DFT results

At the harmonic phonons in HSE06 (as a correction to r2SCAN's) level, α-PbO2-type GeO2 (Pbcn) (element: Ge) shows a root-mean-square displacement of Ge along one axis at 0 K by HSE06 of 0.0313 Å and a root-mean-square displacement of Ge along one axis at 298 K by HSE06 of 0.049 Å.